Calculated properties

CuPt3B (P3m1) / r2SCAN meta-GGA / density: 16.70 g/cm³ / energy above the lowest-energy combination of other phases: 96 meV per atom / cohesive energy of the solid: 5.57 eV/atom / total DOS at the Fermi energy: 0.50 per eV per atom
ScRhAs (P-62m) / DFT (PBE) / net spin moment: 0.00 μ_B/atom